First-principles data

compound & space group & case & functional & remark & result \\
\hline
Nd2Ti2O7 & I-42d & - & DFT-r2SCAN & 4f moments left out & net magnetic moment 0.00 μB/atom \\
KCuTe2 & P4/nmm & - & DFT-r2SCAN & - & formation energy -0.57 eV/atom \\
CeNiN & P4_2/mmc & - & DFT-r2SCAN & - & density 7.59 g/cm³; energy above competing phases 159 meV/atom; cohesive energy 5.45 eV/atom; states at Fermi level 0.51 per eV per atom \\
Cs2LiLuBr6 & Fm-3m & - & r2SCAN+rVV10 & - & highest vibration at Γ, without the longitudinal shift 210 cm⁻¹; strongest Raman line between 120 and 400 cm⁻¹ 186 cm⁻¹; scattering efficiency of the strongest Raman line between 120 and 400 cm⁻¹ 47.6 10⁻⁹ per cm and steradian; scattering efficiency of all the Raman lines between 120 and 400 cm⁻¹, longitudinal ones aside 50.9 10⁻⁹ per cm and steradian; share of the strongest Raman line between 120 and 400 cm⁻¹ in the spectrum's area 23 % \\
AgCuZrSe3 & Pmma & - & DFT-r2SCAN & - & formation energy -0.84 eV/atom \\
KIrSnH6 & R3m & - & G₀W₀@r2SCAN (with r2SCAN's spin-orbit coupling added) & - & computed least direct gap by G0W0 with spin-orbit coupling 3.09 eV; computed excess of the least direct gap over the band gap by G0W0 with spin-orbit coupling 0.08 eV \\
Hf2Re3N2 & I4/mmm & - & DFT-r2SCAN & - & density 17.21 g/cm³; cohesive energy 7.47 eV/atom; states at Fermi level 0.262 per eV per atom \\
PdGaGe & F-43m & - & DFT-PBEsol & - & logarithmic mean energy of the phonons that couple 10.0 meV; London penetration depth without defects 35 nm; coherence length without defects 436 nm; spread of the superconducting gap over the Fermi surface 45 %; product of λ and the phonons' mean square energy 120 meV² \\
SbPoI & P3m1 & - & HSE06 with spin-orbit coupling & - & share of the conduction edge's spins on one axis in HSE06 50 %; spin splitting at the conduction edge in HSE06 190 meV; band gap with spin-orbit coupling in HSE06 0.19 eV; share of the valence edge's spins on one axis in HSE06 50 %; spin splitting at the valence edge in HSE06 385 meV; Rashba coefficient of the conduction edge in HSE06 1.48 eV Å \\
Cd2Pt3O8 & C2/m & temperature: 300 & Boltzmann equation in PET-MAD, on a structure that the potential relaxed and DFT didn't & - & share of the lattice thermal conductivity that is tunnelling between modes at 300 K by the Boltzmann equation in a learned potential 2 %; share of the heat-carrying phonons' scattering that is by four-phonon collisions at 300 K by the Boltzmann equation in a learned potential 7 %; free path beyond which half of the heat is carried at 300 K by the Boltzmann equation in a learned potential 71.4 nm \\
YCd2 & P6/mmm & - & DFT-r2SCAN & the magnetic order is undecided & net magnetic moment 0.05 μB/atom \\
NaH2SI & Pmma & - & HSE06+D3 & - & formation energy -0.66 eV/atom \\